Simulation summary

CuZn3O4 in Pm; MACE-MPA-0 (machine-learned potential); isotropic shear modulus μ (Hill approximation) 29.84 GPa; VRH Young's modulus 82.92 GPa
4H-silicon carbide in P6₃mc, -2.4% uniaxial strain along [0001]; GFN1-xTB (tight binding); strain energy Es 8.958 meV per atom; uniaxial stress (tension positive) -10.63 GPa